Within LAK ΔSCF on r2SCAN geometries, an O atom (neighbours Zn at 1.81 Å (which has 3 O), Ga at 1.83 Å (4 O), In at 2.10 Å (4 O); 3.99 Å from the defect) at an O vacancy holding one H (charge +1; as H on metal; the missing O was bonded to 2 In and 1 Ga; nearest metals In at 2.0 Å, Ga at 2.0 Å, In at 2.1 Å, Ga at 3.0 Å and In at 3.5 Å) in reduced-density amorphous InGaZnO4 (ρ = 5.24 g cm⁻³) (remark: not checked against measurements; a learned potential made the glass; without the cell's charged background, about 0.2 eV higher per unit of positive charge) is found to have an O 1s core-level binding energy shift relative to the O average in the defect-free film of 0.80 eV.